Computed values

formula & space group & case & method & maximum distance from Zr to its first-shell neighbors [angstrom] & ε$_{⊥}$ (normal to the (001) plane) [%] \\
\hline
Zr$_{4}$HfTaMo$_{2}$C$_{8}$ & C2/m & biaxially strained by -2% in the (001) plane & r2SCAN & 2.317 & 1.236 \\